{"compound": "non-crystalline In–Ga–Zn oxide with [In]:[Ga]:[Zn] = 2:1:1", "system": "O atom (bonded to 2 In and 1 Ga; 3.00 Å from the defect) at an O vacancy holding one H (charge +1; as H on metal; the missing O was bonded to 1 In and 2 Ga; nearest metals In at 1.9 Å, Ga at 2.4 Å, Ga at 2.7 Å, Zn at 3.2 Å and Zn at 3.3 Å)", "method": "HSE06 on r2SCAN geometries", "remark": "such values missed their lab check; a learned potential made the glass", "quadrupole coupling C_Q of ¹⁷O [MHz]": 6.27}